Q: What does r2SCAN+D3(BJ) give for NbVSe₄ (Pm, no. 6)?
A: The cell volume per atom is 21.5 Å3/atom.

Task: estimate the PET-OMat-S (machine-learned potential) result for V₂Pd₂GeSi (Pmc2₁, no. 26).
Answer: cell volume per atom 14.7 Å3/atom

Q: What does r2SCAN meta-GGA give for hexagonal delafossite YCuO₂ (-1.2% isotropic strain within the (101̄0) plane)?
A: The cell volume per atom is 15.1 Å3/atom.

Q: What does MACE-MPA-0 (machine-learned potential) give for Na₅CuN₂ (I4/mmm, no. 139) (+0.5% uniaxial strain parallel to [001])?
A: The cell volume per atom is 23.6 Å3/atom.

Task: estimate the r2SCAN meta-GGA result for Be2HgZnS4 (Cm).
Answer: cell volume per atom 18.4 Å3/atom

Task: estimate the MACE-MPA-0 (machine-learned potential) result for K₂ZnCoH₆ (P3̄m1, no. 164).
Answer: cell volume per atom 13.2 Å3/atom

Q: What does HSE06 hybrid DFT give for TiAuAl (P6₃/mmc, no. 194) (+0.75% isotropic strain within the (101̄0) plane)?
A: The cell volume per atom is 16.4 Å3/atom.

Q: What does r2SCAN meta-GGA give for HfV₃O₆ (R3̄, no. 148)?
A: The cell volume per atom is 11.9 Å3/atom.

Q: What does r2SCAN meta-GGA give for GeSi₅ (P2/c, no. 13) (+3% isotropic strain within the (001) plane)?
A: The cell volume per atom is 21.3 Å3/atom.

Q: What does DFT (PBEsol) give for GaAlBAs₂P (P1, no. 1) (remark: doubtful: it relaxed to a cell whose proportions differ from the given one's by over 8%)?
A: The cell volume per atom is 18.6 Å3/atom.

Task: estimate the r2SCAN meta-GGA result for Hf₂CAs (P6₃/mmc, no. 194) (+1% isotropic strain within the (0001) plane).
Answer: cell volume per atom 16.1 Å3/atom

Q: What does PET-OMat-S (machine-learned potential) give for Nb₆Mo₅Ti (Immm, no. 71)?
A: The cell volume per atom is 17.0 Å3/atom.

Q: What does r2SCAN meta-GGA give for Mn3FeCo2Ni6 (Pmm2) (remark: doubtful: it relaxed to a cell whose proportions differ from the given one's by over 8%)?
A: The cell volume per atom is 11.5 Å3/atom.

Task: estimate the r2SCAN+D3(BJ) result for C₅H₈Te₃ (C2/c, no. 15).
Answer: cell volume per atom 15.1 Å3/atom

Task: estimate the PET-MAD-S 1.6 (machine-learned potential) result for Mg₇Sn (Fm3̄m, no. 225) (+1% isotropic strain within the (001) plane).
Answer: cell volume per atom 23.0 Å3/atom

Q: What does DFT (PBEsol) give for TiV₅ (P3̄m1, no. 164)?
A: The cell volume per atom is 13.6 Å3/atom.